Calculated properties

| Crystal | System | Method | Remark | Result |
|---|---|---|---|---|
| Si₀.₅Ge₀.₅(100)-2×1 capped with one F per dimer atom | etch step F(g) → F (on the site's own Ge), with none of the surface's bonds parted (the first reaction of F• near the Ge-Ge back bond of (*Ge)2GeF2; once the site has reacted with 1 F2), in-plane supercell area: 1.22 nm2 | r²SCAN+rVV10 | not checked against measurements; its electronic state is in doubt; one random arrangement of the alloy | reaction energy (from the separated reactants to the product) -3.10 eV |
| amorphous Al₂O₃ with 7.2 OH per 100 Å² of surface | reaction Hhfac → hfac* + H* (by O-H scission; Hhfac = hexafluoroacetylacetone (enol)), 1.11 nm² periodic slab model | rev-vdW-DF2//r²SCAN+rVV10 | not checked against measurements; one patch of a glass that a learned potential made; the path is probably at a poor site; the slab has a lower form | reaction energy (from the separated reactants to the adsorbed products) -0.71 eV |
| dissociation of Ta(NH₃)I₅* into Ta(NH₂)I₅* and H* on N-terminated ε-TaN(101̄1) | - | optB88-vdW//rev-vdW-DF2 | this method puts whole depositions too far uphill | reaction energy (each species adsorbed separately) -1.07 eV |
| removal of the N(CH₃)₂ ligand from adsorbed Mo(N(CH₃)₂) on Mo(111) to form Mo* + N(CH₃)₂* | - | rev-vdW-DF2 | this method puts whole depositions too far uphill | reaction energy (each species adsorbed separately) 0.22 eV |
| CNH₂* dissociation into NH₂* and C* on the Co/Si-terminated CoSi(100) surface | - | rev-vdW-DF2 | not checked against measurements; the surface itself rearranges | reaction energy (each species adsorbed separately) 0.01 eV |
| bare Cu(111) | reaction MoOF4 → MoOF3* + F*, 0.88 nm² cell | rev-vdW-DF2//r²SCAN+rVV10 | not checked against measurements | reaction energy (from the separated reactants to the adsorbed products, with the surface annealed) 0.04 eV |
| cleavage of fluorine from surface-bound SiFN(CH₃)₂, with SiN(CH₃)₂ and F both staying adsorbed, on Mo₃Si(110) terminated by silicon | - | optB88-vdW//rev-vdW-DF2 | not checked against measurements | reaction energy (each species adsorbed separately) 0.46 eV |
| reaction AlH(N(CH3)2)2* → AlH(N(CH3)2)* + N(CH3)2* on Al/Co-terminated CoAl(110) | - | rev-vdW-DF2 | this method puts whole depositions too far uphill | reaction energy (each species adsorbed separately) 0.24 eV |
| H-transfer step from adsorbed CHNH₂ to the Rh(111) surface, CHNH₂* → CHNH* + H* | - | r²SCAN+rVV10//rev-vdW-DF2 | not checked against measurements; the slab's lower magnetic state isn't used | reaction energy (each species adsorbed separately) -0.18 eV |
| *CH₃C(C)CHC(CH₃)CHO + *O → *CH₃C(C)CHC(CH₃)CO + *OH on Ru(0001) | - | optB88-vdW//rev-vdW-DF2 | not checked against measurements | reaction energy (each species adsorbed separately) 0.10 eV |
| amorphous Si₃N₄ surface terminated with 4.3 NH₂ and 4.3 NH per nm² | etch step (*N)3Si(NH2) + HF(g) + NH3(g) → (*N)3SiF + NH3(g) + NH3(g) (HF replacing NH2, with NH3 as the proton's relay), Si site, reactant r(Si-N) = 1.72, 1.75, 1.77, 1.77 Å, rupture of the 1.72 Å bond, A_cell = 1.16 nm² | rev-vdW-DF2//r²SCAN+rVV10 | not checked against measurements; its edge-sharing tetrahedra may be unusually reactive; one patch of a glass that a learned potential made; one site of one small amorphous model; the surface is metastable, as it has a lower form | reaction energy (from the separated reactants to the separated products) -0.98 eV; reaction energy (from the separated reactants to the adsorbed products, before desorption) -1.60 eV; desorption energy of both gaseous products 0.62 eV |
| amorphous SiO2 with 4.1 OH per nm² | reaction [CHO2]* + Ru(EtCp)2 → EtCp* + [CHO2]Ru(EtCp) (Ru(EtCp)2 = bis(ethylcyclopentadienyl)ruthenium) at a full inhibitor layer of HCOOH (bound by HCOOH + OH* → CHO2* + H2O; 4.1 per nm²), 1.45 nm² cell | rev-vdW-DF2//r²SCAN+rVV10 | not checked against measurements; one patch of a glass that a learned potential made; the slab has a lower form | reaction energy (from the separated reactants to the adsorbed products) 1.40 eV; reaction energy (from the separated reactants to the separated products) 2.46 eV |